Simulation summary

DFT (PBE) run on InScN2 in R-3m, rhombohedral finished: hole mass (harmonic mean over directions) = 0.419 m_e